## C<sub>10</sub>H<sub>9</sub>NO<sub>6</sub>Zn in P-1, triclinic
r²SCAN+rVV10 results
2p orbital population per N atom (occupied states): 4.1
VBM-referenced center of mass of the occupied N 2p partial DOS: -6.89 eV
1s orbital population per H atom (occupied states): 0.7
VBM-referenced center of mass of the occupied H 1s partial DOS: -5.94 eV
3d orbital population per Zn atom (occupied states): 9.9
VBM-referenced center of mass of the occupied Zn 3d partial DOS: -4.26 eV

## Mg<sub>14</sub>CoZn in Amm2, orthorhombic
r²SCAN results
remark: metallic, and in good metals electrons carry most of the heat
bulk/shear modulus ratio: 1.71
speed of sound (longitudinal): 5.72 km/s
sound velocity v<sub>T</sub> (shear mode): 3.27 km/s
average sound speed v<sub>avg</sub>: 3.64 km/s
Debye temperature (Θ<sub>D</sub>): 393 K
minimum lattice contribution to the thermal conductivity: 0.90 W m-1 K-1

## Rb<sub>2</sub>Sr<sub>2</sub>IrO<sub>6</sub> in C2/m, monoclinic
r²SCAN shifted to the HSE06 gap results
calculated absorption threshold measured from the band-gap energy: 0.08 eV
photon energy at which the direct absorption coefficient reaches 10 μm⁻¹: 2.54 eV
α<sub>direct</sub> at λ = 589 nm: 0.00 per μm
photovoltaic efficiency limit of a 0.5 μm film from direct optical transitions: 9.6 %

## Li<sub>2</sub>HgMnBr<sub>6</sub> in R3, rhombohedral
r²SCAN+U+rVV10 results
distance to the convex hull: 36 meV/atom
density ρ: 4.99 g/cm³
energy of formation including the spin-orbit interaction: -1.193 eV/atom

## Pb(N3)Br in Pnma
r²SCAN results
hole eff. mass (c direction): 0.69 m₀
a-axis hole effective mass: 0.82 m₀
hole effective mass along the b axis: 1.5 m₀

## SrBiCr<sub>2</sub>O<sub>6</sub> in P1, triclinic
r²SCAN+U results
rate of change of the band gap with pressure: -21.0 meV/GPa
calculated V(dE_g/dV): 2.97 eV
calculated V(∂E<sub>g</sub>^dir/∂V): 1.92 eV
logarithmic volume derivative of the magnetic moment: 0.33
inverse volume compressibility: 141 GPa

## Sr6MnN5 in P63/mcm
r²SCAN results
nearest-neighbour bond length d(Mn–N): 1.78 Å
nearest-neighbour bond length d(Sr–N): 2.57 Å

## BaPd9Ge2 in I41/amd
r²SCAN results
unscreened Drude plasma energy: 2.86 eV
lowest bare plasma energy over all polarisations: 2.80 eV
plasmonic quality factor −ε<sub>1</sub>/ε<sub>2</sub> at 633 nm: 0.23
percentage of solar radiation absorbed by an opaque slab: 38 %
visible light transmittance of a 10 nm film: 22 %
hyperbolic spectral bandwidth Δ(ħω): 0.00 eV

## Ba2Eu2SbAsO in I4mm
r²SCAN+rVV10 results
magnetic moment per atom: 2.00 μB/atom

## Cu<sub>3</sub>Ag in C2/c, monoclinic
r²SCAN results
3d orbital population per Cu atom (occupied states): 9.8
barycentre of the filled part of the Cu 3d band referenced to the Fermi energy: -2.78 eV
4d orbital population per Ag atom (occupied states): 9.8
barycentre of the filled part of the Ag 4d band referenced to the Fermi energy: -5.35 eV

## RbTlTcBr<sub>6</sub> in C2/c, monoclinic
r²SCAN+rVV10 results
energy separation to the next valence band of the same spin: 0.00 eV

## BaFeGa<sub>3</sub> in Pm-3m, cubic
r²SCAN results
plasma frequency: 2.04 eV
RMS Fermi velocity: 3.21 ×10⁵ m/s
interconnect figure of merit ρλ: 40.2 ×10⁻¹⁶ Ω m²

## K<sub>2</sub>Hg<sub>2</sub>Te<sub>2</sub>S in C2/m, monoclinic
r²SCAN + spin-orbit coupling results
valence-band split-off energy: 0.47 eV
SOC-induced valence-band spin splitting: 0.00 meV
valence-band spin-splitting coefficient α: 0.00 eV Å
spin splitting Δ<sub>CB</sub>: 0.00 meV
conduction band spin splitting parameter α<sub>c</sub>: 0.00 eV Å

## C<sub>9</sub>H<sub>13</sub>NO<sub>3</sub> in P2<sub>1</sub>, monoclinic
r²SCAN+rVV10 results
nearest-neighbour bond length d(H–O): 0.98 Å
nearest-neighbour bond length d(H–N): 1.05 Å
nearest-neighbour bond length d(C–H): 1.08 Å
nearest-neighbour bond length d(C–O): 1.34 Å
shortest C–C bond length: 1.39 Å

## Na<sub>2</sub>CoPt<sub>2</sub>O<sub>6</sub> in C2/m, monoclinic
r²SCAN+U results
ΔE<sub>f</sub>: -1.24 eV/atom

## Ba2CrN3 in Cmcm
r²SCAN results
Ba-5d N(E<sub>F</sub>) per eV per Ba atom: 0.28
Cr-3d N(E<sub>F</sub>) per eV per Cr atom: 0.80
N-2p N(E<sub>F</sub>) per eV per N atom: 0.15

## Ni<sub>2</sub>InS<sub>3</sub> in Pc, monoclinic
r²SCAN results
electronic DOS at the Fermi energy: 0.19 per eV per atom

## Sr<sub>2</sub>Au<sub>7</sub>In<sub>2</sub> in C2/m, monoclinic
r²SCAN results
C<sub>abs</sub>/V of a small sphere in water (400–700 nm): 28 μm²/μm³
C<sub>abs</sub>/V of a small sphere in water (700–1350 nm): 4.3 μm²/μm³

## K3InW2O9 in P-3m1
r²SCAN shifted to the HSE06 gap results
photon energy at which the direct absorption coefficient reaches 1 μm⁻¹: 3.94 eV
calculated absorption threshold measured from the band-gap energy: 0.31 eV
photon energy at which the direct absorption coefficient reaches 10 μm⁻¹: 4.63 eV
α<sub>direct</sub> at λ = 589 nm: 0.00 per μm
photovoltaic efficiency limit of a 0.5 μm film from direct optical transitions: 0.1 %

## Cs2CdBr4 in P21/c
r²SCAN+rVV10 results
m<sub>h</sub> at 2° to [100]: 0.94 m₀
hole effective mass along the b axis: 16 m₀
hole eff. mass (2° from ab-plane normal): 25 m₀

## Pb<sub>4</sub>ZrSb<sub>3</sub>O<sub>13</sub> in R3m, rhombohedral
r²SCAN results
real part of the relative permittivity at 633 nm: 4.1
imaginary part of the dielectric function at 633 nm: 0.63

## CaYbPBr in R3m, rhombohedral
r²SCAN+rVV10 results
unscreened Drude plasma energy: 0.71 eV
lowest bare plasma energy over all polarisations: 0.62 eV
lowest plasmon energy: 8.60 eV
percentage of solar radiation absorbed by an opaque slab: 79 %
visible light transmittance of a 10 nm film: 75 %
hyperbolic spectral bandwidth Δ(ħω): 0.00 eV

## AgGaSnSe<sub>4</sub> in I-4, tetragonal
r²SCAN+rVV10 results
EFG V<sub>zz</sub> (Ag): 1.76 ×10²¹ V/m²
electric field gradient asymmetry η at the silver nucleus: 0.00
EFG V<sub>zz</sub> (Ga): 2.24 ×10²¹ V/m²
electric field gradient asymmetry η at the gallium nucleus: 0.00
magnitude of C<sub>Q</sub>(Ga): 9.26 MHz
Ga NQR frequency ν<sub>NQR</sub> (highest line): 4.63 MHz

## Y<sub>2</sub>(CN<sub>2</sub>)NBr in Cmmm, orthorhombic
HSE06 results
calculated energy band gap: 2.89 eV

## ThH2Po in Pmmn
r²SCAN results
electron DOS effective mass: 1.3 m₀
effective DOS N<sub>c</sub> (T = 300 K): 3.5e+19 per cm³
energy separation to the next conduction band: 0.36 eV
effective mass of holes: 0.36 m₀
hole DOS effective mass: 0.45 m₀
hole effective density of states (Nv) at 300 K: 7.5e+18 per cm³

## Mg<sub>3</sub>PdAu<sub>2</sub> in P4/mmm, tetragonal
r²SCAN results
shear modulus μ: 36.2 GPa
Young's modulus E: 96.4 GPa
Poisson's ratio ν: 0.33
density ρ: 9.39 g/cm³
inverse volume compressibility: 96.4 GPa
universal anisotropy: 2.0

## Y<sub>4</sub>Pt<sub>2</sub>Zn<sub>5</sub> in P2/m, monoclinic
r²SCAN results
Y-4d N(E<sub>F</sub>) per eV per Y atom: 0.97
Pt-5d N(E<sub>F</sub>) per eV per Pt atom: 0.16
Zn-3d N(E<sub>F</sub>) per eV per Zn atom: 0.009

## KGaAs<sub>2</sub>O<sub>7</sub> in P-1, triclinic
r²SCAN results
elastic tensor component C<sub>11</sub>: 128 GPa
elastic tensor component C<sub>12</sub>: 44.4 GPa
elastic tensor component C<sub>13</sub>: 18.7 GPa
elastic tensor component C<sub>22</sub>: 122 GPa
elastic tensor component C<sub>23</sub>: 24.2 GPa
elastic tensor component C<sub>33</sub>: 94.2 GPa

## Ba<sub>2</sub>RhAg in P2<sub>1</sub>/m, monoclinic
r²SCAN results
remark: metallic, and in good metals electrons carry most of the heat
bulk/shear modulus ratio: 2.45
speed of sound (longitudinal): 2.65 km/s
sound velocity v<sub>T</sub> (shear mode): 1.36 km/s
average sound speed v<sub>avg</sub>: 1.53 km/s
Debye temperature (Θ<sub>D</sub>): 144 K
minimum lattice contribution to the thermal conductivity: 0.30 W m-1 K-1

## K(H<sub>3</sub>PO<sub>4</sub>)(H<sub>2</sub>PO<sub>4</sub>) in P2<sub>1</sub>/c, monoclinic
r²SCAN shifted to the HSE06 gap results
refractive index n (λ → ∞): 1.49
optical dielectric constant: 2.22
real refractive index (589 nm): 1.50
double refraction at long wavelengths: 0.035
589 nm birefringence: 0.036
Abbe number: 89

## K<sub>3</sub>In<sub>4</sub>Br<sub>8</sub> in C2/m, monoclinic
r²SCAN+rVV10 shifted to the HSE06 gap results
refractive index n (λ → ∞): 2.08
optical dielectric constant: 4.34
real refractive index (589 nm): 2.14
double refraction at long wavelengths: 0.077
589 nm birefringence: 0.042
photon energy at which the direct absorption coefficient reaches 1 μm⁻¹: 0.94 eV

## Ca<sub>4</sub>AuAl in P2<sub>1</sub>/m, monoclinic
r²SCAN results
ΔE<sub>f</sub>: -0.36 eV/atom